DFT results

[DFT-PBEsol] La3PdZn (C2/m, no. 12): K0 = 54 GPa
[r2SCAN+rVV10] Sc2IrBiO8 (Cmmm) (remark: not the ground state): largest on-site spin moment = 0.942 μB